Computed values

1. gas-phase DEA channel P(CF$_3$)$_3$ + e⁻ → P(CF$_3$)$_2$ + CF$_3$⁻: r2SCAN-D4//ωB97X-D3(BJ) (remark: not checked against measurements) minimum energy thermochemically required for the reaction at 0 K 1.21 eV
2. gas-phase dissociative ionization e⁻ + TiCl3(SMe) → TiCl2(SMe) + Cl⁺ + 2 e⁻: PBE0-D3(BJ)//ωB97X-D3(BJ) (remark: not checked against measurements) minimum energy thermochemically required for the reaction at 0 K 16.96 eV
3. gas-phase electron-impact dissociative ionization MnO$_2$Cl + e⁻ → O⁺ + MnOCl + 2e⁻: ωB97M-V//ωB97X-D3(BJ) (remark: not checked against measurements; unsure, as CCSD(T) disagrees; a ground state's spin is unsure; spin-contaminated) minimum energy thermochemically required for the reaction at 0 K 16.90 eV
4. dissociative electron attachment to gas-phase Si(O)H(OH) producing Si(O)H⁻ and OH: B2GP-PLYP-D3(BJ)//ωB97X-D3(BJ) (remark: not checked against measurements) minimum energy thermochemically required for the reaction at 0 K 3.49 eV
5. gas-phase ion-pair formation e⁻ + Hf(SiH3)(OMe)3 → Hf(OMe)3⁺ + SiH3⁻ + e⁻: r2SCAN-D4//ωB97X-D3(BJ) (remark: not checked against measurements) minimum energy thermochemically required for the reaction at 0 K 7.44 eV
6. gas-phase negative ion formation via e⁻ + CI$_4$ → CI$_3$ + I⁻: r2SCAN-D4//ωB97X-D3(BJ) (remark: not checked against measurements) minimum energy thermochemically required for the reaction at 0 K -1.68 eV
7. electron-impact ion-pair formation of Zn⁺ and S⁻ from gas-phase ZnS: ωB97M-V//ωB97X-D3(BJ) (remark: not checked against measurements) minimum energy thermochemically required for the reaction at 0 K 8.64 eV
8. H⁻ + GeH$_2$(NH$_2$)⁺ ion-pair channel of gas-phase GeH$_3$(NH$_2$) under electron impact: B2GP-PLYP-D3(BJ)//ωB97X-D3(BJ) (remark: not checked against measurements) minimum energy thermochemically required for the reaction at 0 K 9.64 eV